Formula & Space group & Theory & Room-temperature resistivity [uOhm cm] \\
\hline
intermetallic Hf₂Nb₂Cu & I4/mmm, tetragonal & PBEsol & 30.1 \\
IrAl6Si2 & P-62m & PBEsol & 13.0 \\
Ti₄GaGeN₂ & P6̄m2, hexagonal & PBEsol & 21.9 \\
Ti3ZnAl2 & Cmmm & PBEsol & 24.9 \\